DFT results

compound & space group & case & theory & formation enthalpy [eV per atom] & measured \\
\hline
NbMo3Co3 & P-6m2, #187 & - & r2SCAN+rVV10 & 0.05 & - \\
CaMn4Pd3O12 & Im-3 & - & PBE & -1.38 & - \\
V2MnCoB4 & Pmm2, #25 & - & r²SCAN & -0.55 & - \\
Ta2VW6As & P4/nmm & no spin & r²SCAN & -0.16 & - \\
Pb2ThO4 & P4/nmm, #129 & - & r²SCAN & -2.49 & - \\
Sn3O4 & P21/c & - & r2SCAN+rVV10 & -1.64 & - \\
BaBi2 & Cmcm & - & r2SCAN+rVV10 & -0.79 & - \\
hexagonal MoSi2 & - & - & r²SCAN & -0.44 & MoSi2 (I4/mmm): formation enthalpy -31.48 kcal/mol (298 K) \\
KPt3Si & P4mm, #99 & - & r²SCAN & -0.45 & - \\
ScIBr & P21/m, #11 & - & r2SCAN+rVV10 & -1.54 & - \\
Ti3ZnAl6 & Cmmm, #65 & - & r²SCAN & -0.45 & - \\
TcF4 & Cmce, #64 & - & r²SCAN & -2.32 & - \\
FeTiTaO6 & P42nm, #102 & - & r2SCAN+U & -2.81 & - \\
Ti2CN & P4/mmm & - & r²SCAN & -1.50 & - \\
NaGeB3 & Cm, #8 & - & r²SCAN & -0.11 & - \\
Li2WO4 & Fd-3m, #227 & - & r2SCANh & -2.38 & Li2WO4 (hexagonal, R-3): formation enthalpy -1603.7 kJ/mol (298 K) \\
Ba2La3As4 & P63/mcm, #193 & - & r²SCAN & -1.43 & - \\
Ge2H3I2Cl & P1, #1 & - & rev-vdW-DF2 & -0.20 & - \\
LiCu3S2 & P21, #4 & - & r²SCAN & -0.49 & - \\
Mn4Ni5Sb4 & P-43m, #215 & - & r²SCAN & -0.31 & - \\
MgSO3·5H2O & P1, #1 & - & r2SCAN+rVV10 & -1.32 & - \\
HfTi2N3Cl3 & Pmmn, #59 & - & r2SCAN+rVV10 & -1.96 & - \\
LuNi4P2 & P42/mnm & - & PBE & -0.83 & - \\
Cs2GaH3 & P63mc & - & HSEsol & -0.24 & - \\
Rb2PtAs2 & P21/c, #14 & - & r²SCAN & -0.49 & - \\
UO2(OH) & Cm, #8 & - & r2SCAN+rVV10 & -2.66 & - \\
MgAl2S4 & R-3m, #166 & - & r²SCAN & -1.37 & - \\
Pb2FeMoO6 & Fm-3m & - & r2SCAN+rVV10 & -1.72 & - \\
ordered Rb0.5Na0.5PO3 & P1, #1 & - & r²SCAN & -2.41 & - \\
Ba2HfOF6 & Cmcm & - & r²SCAN & -3.88 & - \\
CoCrVO7 & P1, #1 & - & r2SCAN+U & -1.69 & - \\
NiSi2P3 & Imm2, #44 & - & r²SCAN & -0.32 & - \\